Calculated properties

[r²SCAN+rVV10] a free-standing (100) film of 6 cation layers cut from monoclinic (P21/c) Hf0.5Zr0.5O2, Hf and Zr in alternate planes, with 4 H2O taken up on each face per 27 Å² cell (remark: not checked against measurements; some molecules are loosely bound and turn easily; sensitive to the arrangement of H): mean M–(μ_4-O) bond distance on the face with the lower vacuum energy level = 2.18 Å, average QTAIM atomic charge of O coordinated to 4 cations at the surface with the lower vacuum level = -1.35 e, ⟨d(OH–cation)⟩ for OH bound to 1 cation (lower-vacuum-level surface) = 2.02 Å, mean QTAIM charge of OH bonded to 1 cation at the surface with the lower vacuum energy level = -0.66 e, average bond length of 2-fold cation-coordinated OH at the termination with the lower vacuum level = 2.12 Å, average partial charge (Bader) on OH attached to 2 cations on the face where the vacuum level is lower = -0.67 e